Simulation summary

AlH2(N(CH3)3)(ads) → AlH(N(CH3)3)(ads) + H(ads) on IrAl(110) (Al/Ir-terminated) by harmonic transition-state theory on r²SCAN+rVV10//rev-vdW-DF2 (remark: the same calculation in rev-vdW-DF2 missed its lab check on barriers; a bond is so stretched that an adsorbate may be little more than its pieces) => log10 of the forward rate coefficient in s⁻¹ at 200 °C 11.2, log10 of the forward rate coefficient in s⁻¹ at 300 °C 11.5, log10 of the forward rate coefficient in s⁻¹ at 400 °C 11.8, log10 of the reverse rate coefficient in s⁻¹ per surface site at 300 °C, for unit coverages of the reacting species 8.1
reaction Ru(PhEt)(chd)* + O* → Ru(chd)* + cyclo[C(CH2CH3)(O)CHCHCHCHCH]* on Ru(0001) precovered with 7.5 O per nm², 1.59 nm² cell, PhEt: ethylbenzene, chd: 1,3-cyclohexadiene by harmonic transition-state theory on rev-vdW-DF2 (remark: this method missed its lab check on clean surfaces' barriers; only an estimate, as no saddle converged; may be too fast, as any rise to the separated fragments isn't counted) => lg(kf/s⁻¹) at 200 °C, site-normalised, unit coverages -10.4, lg(kf/s⁻¹) at 300 °C, site-normalised, unit coverages -6.3, lg(kf/s⁻¹) at 400 °C, site-normalised, unit coverages -3.4
CH3C(C)CH* → CH3C(C)C* + H* on Rh(111) by harmonic transition-state theory on rev-vdW-DF2 (remark: this method missed its lab check on barriers) => log10 of the forward rate coefficient in s⁻¹ at 200 °C 6.6, log10 of the forward rate coefficient in s⁻¹ at 300 °C 7.7, log10 of the forward rate coefficient in s⁻¹ at 400 °C 8.5, log10 of the reverse rate coefficient in s⁻¹ per surface site at 300 °C, for unit coverages of the reacting species 8.6
reaction CCHC* → CHC* + C* on Si-terminated HfSi(210) (axes b < c < a) by harmonic transition-state theory on optB88-vdW//rev-vdW-DF2 (remark: the same calculation in rev-vdW-DF2 missed its lab check on barriers) => log10 of the forward rate coefficient in s⁻¹ at 200 °C -7.1, log10 of the forward rate coefficient in s⁻¹ at 300 °C -3.5, log10 of the forward rate coefficient in s⁻¹ at 400 °C -1.0
the reaction MoOI3* → MoI3* + O* on Mo(110) by harmonic transition-state theory on optB88-vdW//rev-vdW-DF2 (remark: the same calculation in rev-vdW-DF2 missed its lab check on barriers; further bonds break past the saddle) => log10 of the forward rate coefficient in s⁻¹ at 200 °C 11.9, log10 of the forward rate coefficient in s⁻¹ at 300 °C 12.0, log10 of the forward rate coefficient in s⁻¹ at 400 °C 12.1
the reaction SiICH3* → CH3* + SiI* on Si-terminated C54-TiSi2(111) by harmonic transition-state theory on optB88-vdW//rev-vdW-DF2 (remark: the same calculation in rev-vdW-DF2 missed its lab check on barriers) => log10 of the forward rate coefficient in s⁻¹ at 200 °C -0.6, log10 of the forward rate coefficient in s⁻¹ at 300 °C 1.8, log10 of the forward rate coefficient in s⁻¹ at 400 °C 3.6, log10 of the reverse rate coefficient in s⁻¹ per surface site at 300 °C, for unit coverages of the reacting species 6.2
the reaction Al(N(CH3)2)F2* → AlF2* + N(CH3)2* on Al-terminated Al3Ti(110) by harmonic transition-state theory on rev-vdW-DF2 (remark: this method missed its lab check on barriers) => log10 of the forward rate coefficient in s⁻¹ at 200 °C 3.3, log10 of the forward rate coefficient in s⁻¹ at 300 °C 5.1, log10 of the forward rate coefficient in s⁻¹ at 400 °C 6.3, log10 of the reverse rate coefficient in s⁻¹ per surface site at 300 °C, for unit coverages of the reacting species 8.0, log10 of the reaction probability per gas-surface collision at 300 °C 0.0
reaction iPr-amd* → CH3CH(CH3)NCCH3* + CH3CH(CH3)N* on Al-terminated θ-CuAl2(001), iPr-amd: N,N'-diisopropylacetamidinate by harmonic transition-state theory on optB88-vdW//rev-vdW-DF2 (remark: the same calculation in rev-vdW-DF2 missed its lab check on barriers) => log10 of the forward rate coefficient in s⁻¹ at 200 °C 9.9, log10 of the forward rate coefficient in s⁻¹ at 300 °C 10.3, log10 of the forward rate coefficient in s⁻¹ at 400 °C 10.6, log10 of the reverse rate coefficient in s⁻¹ per surface site at 300 °C, for unit coverages of the reacting species -0.3
surface step CH2CCH* + O* → CHCCH* + OH* on the (110) face of tungsten by harmonic transition-state theory on optB88-vdW//rev-vdW-DF2 (remark: the same calculation in rev-vdW-DF2 missed its lab check on barriers) => lg(kf/s⁻¹) at 200 °C, site-normalised, unit coverages -5.0, lg(kf/s⁻¹) at 300 °C, site-normalised, unit coverages -1.8, lg(kf/s⁻¹) at 400 °C, site-normalised, unit coverages 0.4, log10 of the reverse rate coefficient in s⁻¹ per surface site at 300 °C, for unit coverages of the reacting species 8.1
the reaction Si3H8* → SiH3SiH2SiH2* + H* on Si-terminated PtSi(011) (axes b < a < c) by harmonic transition-state theory on r²SCAN+rVV10//rev-vdW-DF2 (remark: the same calculation in rev-vdW-DF2 missed its lab check on barriers) => log10 of the forward rate coefficient in s⁻¹ at 200 °C 10.3, log10 of the forward rate coefficient in s⁻¹ at 300 °C 10.5, log10 of the forward rate coefficient in s⁻¹ at 400 °C 10.7, log10 of the reverse rate coefficient in s⁻¹ per surface site at 300 °C, for unit coverages of the reacting species -3.3, log10 of the reaction probability per gas-surface collision at 300 °C -1.7
reaction Pt(MeCp)(CH3)3* → Pt(CH3)3* + (MeCp)* on Pt(111) by harmonic transition-state theory on optB88-vdW//rev-vdW-DF2 (remark: the same calculation in rev-vdW-DF2 missed its lab check on barriers) => log10 of the forward rate coefficient in s⁻¹ at 200 °C 8.6, log10 of the forward rate coefficient in s⁻¹ at 300 °C 9.3, log10 of the forward rate coefficient in s⁻¹ at 400 °C 9.8, log10 of the reverse rate coefficient in s⁻¹ per surface site at 300 °C, for unit coverages of the reacting species -9.5, log10 of the reaction probability per gas-surface collision at 300 °C 0.0
CHOH(a) → CH(a) + OH(a) on the nickel (111) surface by harmonic transition-state theory on optB88-vdW//rev-vdW-DF2 (remark: the same calculation in rev-vdW-DF2 missed its lab check on barriers) => log10 of the forward rate coefficient in s⁻¹ at 200 °C 6.5, log10 of the forward rate coefficient in s⁻¹ at 300 °C 7.6, log10 of the forward rate coefficient in s⁻¹ at 400 °C 8.4, log10 of the reverse rate coefficient in s⁻¹ per surface site at 300 °C, for unit coverages of the reacting species 0.6
dissociation of MoO(H2O)N* into MoON* and H2O* on Mo/N-terminated β-Mo2N(001) by harmonic transition-state theory on RPBE//rev-vdW-DF2 => log10 of the forward rate coefficient in s⁻¹ at 200 °C 7.7, log10 of the forward rate coefficient in s⁻¹ at 300 °C 8.6, log10 of the forward rate coefficient in s⁻¹ at 400 °C 9.3, log10 of the reverse rate coefficient in s⁻¹ per surface site at 300 °C, for unit coverages of the reacting species 10.6
reaction Mo(Cp)* + H* → Mo* + CpH* on Si-terminated hexagonal MoSi2(10-11) by harmonic transition-state theory on optB88-vdW//rev-vdW-DF2 (remark: the same calculation in rev-vdW-DF2 missed its lab check on barriers; only an estimate, as no saddle converged) => lg(kf/s⁻¹) at 200 °C, site-normalised, unit coverages -19.3, lg(kf/s⁻¹) at 300 °C, site-normalised, unit coverages -13.6, lg(kf/s⁻¹) at 400 °C, site-normalised, unit coverages -9.5, log10 of the reverse rate coefficient in s⁻¹ per surface site at 300 °C, for unit coverages of the reacting species 3.4
Ru(CH3CH(CH2)CH3)Cl(CO)3* → Ru(CH3C(CH2)CH3)Cl(CO)3* + H* on the Al-terminated RuAl(100) surface by harmonic transition-state theory on optB88-vdW//rev-vdW-DF2 (remark: the same calculation in rev-vdW-DF2 missed its lab check on barriers; the barrier may be too low, as DFT didn't follow the whole path; a much lower path may exist; no saddle was found on the path) => log10 of the forward rate coefficient in s⁻¹ at 200 °C 0.0, log10 of the forward rate coefficient in s⁻¹ at 300 °C 2.3, log10 of the forward rate coefficient in s⁻¹ at 400 °C 3.9, log10 of the reverse rate coefficient in s⁻¹ per surface site at 300 °C, for unit coverages of the reacting species 4.1
reaction H2O* + I* → HI* + OH* on Al-terminated Al3Ta(110) by harmonic transition-state theory on r²SCAN+rVV10//rev-vdW-DF2 (remark: the same calculation in rev-vdW-DF2 missed its lab check on barriers; a lower minimum lies just before the saddle) => lg(kf/s⁻¹) at 200 °C, site-normalised, unit coverages 5.9, lg(kf/s⁻¹) at 300 °C, site-normalised, unit coverages 6.8, lg(kf/s⁻¹) at 400 °C, site-normalised, unit coverages 7.5
CH3Cl(ads) → CH3(ads) + Cl(ads) on CoSi2(110) with mixed Co/Si termination by harmonic transition-state theory on optB88-vdW//rev-vdW-DF2 (remark: the same calculation in rev-vdW-DF2 missed its lab check on barriers) => log10 of the forward rate coefficient in s⁻¹ at 200 °C 2.4, log10 of the forward rate coefficient in s⁻¹ at 300 °C 4.3, log10 of the forward rate coefficient in s⁻¹ at 400 °C 5.6, log10 of the reverse rate coefficient in s⁻¹ per surface site at 300 °C, for unit coverages of the reacting species -6.0, log10 of the reaction probability per gas-surface collision at 300 °C -6.1
*SiBrI3 → *SiI3 + *Br on Mo3Si(110) (Si-terminated) by harmonic transition-state theory on r²SCAN+rVV10//rev-vdW-DF2 (remark: the same calculation in rev-vdW-DF2 missed its lab check on barriers; it probably has a faster way to split; no saddle was found on the path) => log10 of the forward rate coefficient in s⁻¹ at 200 °C 8.6, log10 of the forward rate coefficient in s⁻¹ at 300 °C 9.5, log10 of the forward rate coefficient in s⁻¹ at 400 °C 10.2, log10 of the reverse rate coefficient in s⁻¹ per surface site at 300 °C, for unit coverages of the reacting species 5.9, log10 of the reaction probability per gas-surface collision at 300 °C 0.0
AlHI2(ads) → AlI2(ads) + H(ads) on CoAl(110) with mixed Al/Co termination by harmonic transition-state theory on rev-vdW-DF2 (remark: this method missed its lab check on barriers; an adsorbate has partly split; only an estimate, as no saddle converged) => log10 of the forward rate coefficient in s⁻¹ at 200 °C 8.2, log10 of the forward rate coefficient in s⁻¹ at 300 °C 8.9, log10 of the forward rate coefficient in s⁻¹ at 400 °C 9.4
AlH(CH3)2Br(ads) → Al(CH3)2Br(ads) + H(ads) on Al3Sc(111) with mixed Al/Sc termination by harmonic transition-state theory on RPBE//rev-vdW-DF2 (remark: only an estimate, as no saddle converged) => log10 of the forward rate coefficient in s⁻¹ at 200 °C 11.7, log10 of the forward rate coefficient in s⁻¹ at 300 °C 11.7, log10 of the forward rate coefficient in s⁻¹ at 400 °C 11.8, log10 of the reverse rate coefficient in s⁻¹ per surface site at 300 °C, for unit coverages of the reacting species 9.6
surface step CHNC* + O* → CNC* + OH* on the (0001) face of cobalt by harmonic transition-state theory on r²SCAN+rVV10//rev-vdW-DF2 (remark: the same calculation in rev-vdW-DF2 missed its lab check on barriers) => lg(kf/s⁻¹) at 200 °C, site-normalised, unit coverages 1.6, lg(kf/s⁻¹) at 300 °C, site-normalised, unit coverages 3.6, lg(kf/s⁻¹) at 400 °C, site-normalised, unit coverages 5.1, log10 of the reverse rate coefficient in s⁻¹ per surface site at 300 °C, for unit coverages of the reacting species 6.1
elementary step H2O* + Cl* ⟶ HCl* + OH* on Al-terminated γ-phase TiAl(110) by harmonic transition-state theory on optB88-vdW//rev-vdW-DF2 (remark: the same calculation in rev-vdW-DF2 missed its lab check on barriers; a lower minimum lies just before the saddle) => lg(kf/s⁻¹) at 200 °C, site-normalised, unit coverages 7.5, lg(kf/s⁻¹) at 300 °C, site-normalised, unit coverages 8.1, lg(kf/s⁻¹) at 400 °C, site-normalised, unit coverages 8.6
surface step N(CH3)2(ads) → CH3NCH2(ads) + H(ads) on CsCl-structured RuSi(110) with mixed Ru/Si termination by harmonic transition-state theory on r²SCAN+rVV10//rev-vdW-DF2 (remark: the same calculation in rev-vdW-DF2 missed its lab check on barriers) => log10 of the forward rate coefficient in s⁻¹ at 200 °C 6.5, log10 of the forward rate coefficient in s⁻¹ at 300 °C 7.6, log10 of the forward rate coefficient in s⁻¹ at 400 °C 8.3, log10 of the reverse rate coefficient in s⁻¹ per surface site at 300 °C, for unit coverages of the reacting species 7.8
SiHI2(ads) → SiI2(ads) + H(ads) on Si-terminated tetragonal WSi2(112) by harmonic transition-state theory on RPBE//rev-vdW-DF2 (remark: no saddle, as the path falls straight to the products) => log10 of the forward rate coefficient in s⁻¹ at 200 °C 7.1, log10 of the forward rate coefficient in s⁻¹ at 300 °C 8.0, log10 of the forward rate coefficient in s⁻¹ at 400 °C 8.6
surface reaction SiClN(CH3)2(a) → N(CH3)2(a) + SiCl(a) over Si-terminated IrSi(011) (axes b < a < c) by harmonic transition-state theory on optB88-vdW//rev-vdW-DF2 (remark: the same calculation in rev-vdW-DF2 missed its lab check on barriers) => log10 of the forward rate coefficient in s⁻¹ at 200 °C 5.5, log10 of the forward rate coefficient in s⁻¹ at 300 °C 7.0, log10 of the forward rate coefficient in s⁻¹ at 400 °C 8.0, log10 of the reverse rate coefficient in s⁻¹ per surface site at 300 °C, for unit coverages of the reacting species 10.9
the reaction Ni(EtCp)* + H* → Ni* + EtCpH* on Si-terminated NiSi2(111), EtCpH: 1-ethylcyclopentadiene by harmonic transition-state theory on optB88-vdW//rev-vdW-DF2 (remark: the same calculation in rev-vdW-DF2 missed its lab check on barriers; the path may rise further; only an estimate, as no saddle converged) => lg(kf/s⁻¹) at 200 °C, site-normalised, unit coverages -0.4, lg(kf/s⁻¹) at 300 °C, site-normalised, unit coverages 2.0, lg(kf/s⁻¹) at 400 °C, site-normalised, unit coverages 3.7, log10 of the reverse rate coefficient in s⁻¹ per surface site at 300 °C, for unit coverages of the reacting species 4.6
CH2CH* → C2H2* + H* on Ir(211) by harmonic transition-state theory on RPBE//rev-vdW-DF2 => log10 of the forward rate coefficient in s⁻¹ at 200 °C 5.1, log10 of the forward rate coefficient in s⁻¹ at 300 °C 6.4, log10 of the forward rate coefficient in s⁻¹ at 400 °C 7.4, log10 of the reverse rate coefficient in s⁻¹ per surface site at 300 °C, for unit coverages of the reacting species 5.2
SiH2F2(ads) → SiH2F(ads) + F(ads) on CoSi(100) with mixed Co/Si termination by harmonic transition-state theory on rev-vdW-DF2 (remark: this method missed its lab check on barriers; it probably has a faster way to split) => log10 of the forward rate coefficient in s⁻¹ at 200 °C 7.3, log10 of the forward rate coefficient in s⁻¹ at 300 °C 8.2, log10 of the forward rate coefficient in s⁻¹ at 400 °C 8.8, log10 of the reverse rate coefficient in s⁻¹ per surface site at 300 °C, for unit coverages of the reacting species 9.5, log10 of the reaction probability per gas-surface collision at 300 °C 0.0
conversion of adsorbed NH3 and adsorbed fluorine into adsorbed NH2 and adsorbed HF on Al/Ni-terminated NiAl(110) by harmonic transition-state theory on rev-vdW-DF2 (remark: this method missed its lab check on barriers) => lg(kf/s⁻¹) at 200 °C, site-normalised, unit coverages -1.6, lg(kf/s⁻¹) at 300 °C, site-normalised, unit coverages 0.6, lg(kf/s⁻¹) at 400 °C, site-normalised, unit coverages 2.1, log10 of the reverse rate coefficient in s⁻¹ per surface site at 300 °C, for unit coverages of the reacting species 10.5
the reaction Si(CH3)3* → Si(CH3)2* + CH3* on Cu(111) by harmonic transition-state theory on rev-vdW-DF2 (remark: this method missed its lab check on barriers; only an estimate, as no saddle converged) => log10 of the forward rate coefficient in s⁻¹ at 200 °C 1.5, log10 of the forward rate coefficient in s⁻¹ at 300 °C 3.5, log10 of the forward rate coefficient in s⁻¹ at 400 °C 4.9, log10 of the reverse rate coefficient in s⁻¹ per surface site at 300 °C, for unit coverages of the reacting species 9.6
the reaction CH2NH2* → CH2NH* + H* on Hf/N-terminated HfN(100) by harmonic transition-state theory on rev-vdW-DF2 (remark: this method missed its lab check on barriers; the program warned about an electronic state; the barrier may be too low, as DFT didn't follow the whole path) => log10 of the forward rate coefficient in s⁻¹ at 200 °C 1.7, log10 of the forward rate coefficient in s⁻¹ at 300 °C 3.6, log10 of the forward rate coefficient in s⁻¹ at 400 °C 4.9, log10 of the reverse rate coefficient in s⁻¹ per surface site at 300 °C, for unit coverages of the reacting species 0.9
the reaction SiH2I* → SiH2* + I* on Si-terminated TaSi2(10-12) by harmonic transition-state theory on rev-vdW-DF2 (remark: this method missed its lab check on barriers) => log10 of the forward rate coefficient in s⁻¹ at 200 °C 10.6, log10 of the forward rate coefficient in s⁻¹ at 300 °C 10.9, log10 of the forward rate coefficient in s⁻¹ at 400 °C 11.2